Formula  Symmetry  Case  Functional  Calculated energy gap [eV]
Mn3Co  P6_3/mmc, #194  -  rMS-RPBEl  0.00
Nb2Ir2In  P4/mbm, #127  lattice fixed to that of Nb2Co2In  optB88-vdW  0.00
AgCo4Ni3  P3m1  -0.75% biaxial strain in the (0001) plane  HSEsol  0.00
Rh3In4  R-3m, #166  -  r²SCAN  0.00